Calculated properties

At the HISS level, Tc on Ti's site in rutile TiO2 (P42/mnm) (net spin 3 μB at charge 0 and 2 μB at charge -1) (remark: a lower electronic state was found; depends on the cell's size; the host also self-traps holes; such barriers missed their lab check, and real ones can be far lower) shows a hole capture barrier E<sub>b</sub> (classical, CCD, initial charge state q = -1) of 1.76 eV and a ΔE<sub>b</sub> for h⁺ capture (Marcus), initial charge state -1 of 1.78 eV.
According to r2SCAN+rVV10, Be+Ti co-substituted GaN in the zinc blende structure (cation site fractions: Be 8.33%, Ti 8.33%) (zero external stress, random alloy modelled by one Ga<sub>40</sub>Be<sub>4</sub>Ti<sub>4</sub>N<sub>48</sub> SQS) (remark: not checked against measurements) has a lattice parameter a of 4.458 angstrom.
At the HSE06 (relaxed in HSE06) level, a-In-Sn-Zn-O (In:Sn:Zn = 4:1:1) containing an H_i defect (mean of the samples) (remark: a learned potential made the glass; not checked against measurements; the RPA puts such levels lower in energy) shows a +1/-1 charge-state transition level measured downward from the CBM (each charge at its preferred site, non-hydride configurations excluded at -1) of -1.32 eV.
According to r2SCAN ΔSCF on r2SCAN+rVV10 geometries, a C atom (in C4H10GaO3; bonded to 3 H and C; one of 2 alike) of the adsorbed product of the step O-GaEt2* + O3 → O-GaEt(OOOEt)* (earlier: GaEt3 binds at O-H and loses Et as C2H6) on SiO<sub>2</sub>(101) (α-cristobalite, single SiOH: 4.9 nm⁻²) (at a coverage of 0.61/nm²) (remark: not checked against measurements; the product may have lower forms) has a C 1s core-level shift with respect to C bound to 3 H and one C in gas-phase triethylgallium of -0.27 eV, an initial-state part of the C 1s shift (relative to C bonded to 3 H and C in gaseous GaEt3) of 0.22 eV and a final-state (screening) part of the C 1s shift relative to C bonded to 3 H and C in gaseous GaEt3 of -0.49 eV.
According to HSE, a P–B defect pair (PC–BC) in 4H-SiC (4H polytype, charge +1, spin 1/2, on the quasi-cubic site of C and the quasi-cubic site of C, about C1 symmetry, nucleus: Si with 4 C at 1.88 to 1.90 Å, 4.76 Å from the atom with the most spin) has a local spin population from Voronoi analysis of 0.014 electrons, a s-orbital spin population in the atom's PAW sphere of 0.001 electrons, an integrated p spin density inside the atomic PAW sphere of 0.007 electrons and an atomic d spin population ρ<sub>d</sub> (PAW sphere) of 0.003 electrons.
At the CCSD(T)//ωB97X-D3(BJ) level, the vapor-phase ligand metathesis of ScCl<sub>3</sub> with SiF<sub>4</sub> giving ScCl<sub>2</sub>F and SiClF<sub>3</sub> (remark: not checked against measurements) shows an enthalpy of reaction at 298 K of 45.5 kJ mol⁻¹.
At the RPBE level, the Al–vacancy pair (VAg–AlAg) in Ag (most stable configuration on the diffusion path) (remark: a rival form or path lies close; the same calculation in PBEsol missed its lab check) shows a lowest principal value of the force dipole tensor (positive when it dilates the crystal) of -4.5 eV, a median of the three elastic dipole tensor eigenvalues (positive when the crystal tends to expand) of -3.6 eV and a largest eigenvalue of the defect force-dipole tensor (positive when the defect expands the lattice) of -3.6 eV.
At the GGA-PBEsol level, the band of the O-H stretch of weakly hydrogen-bonded OH bonded to Ga and In (one mode per cell) at the reacting site after the step O-H* + O-SiMe2(NMe2)* → (O)2SiMe2* + HNMe2 (earlier: SiMe2(NMe2)2 binds at O-H and loses NMe2 as HNMe2) on amorphous InGaZnO<sub>4</sub> with 6.9 OH/nm² (supercell cross-section 1.2 nm²) (remark: not checked against measurements; one small patch, and a learned potential made the glass; the product may have lower forms) shows an infrared intensity I<sub>⊥</sub> (per cell, field perpendicular to the surface plane) of 29 km/mol.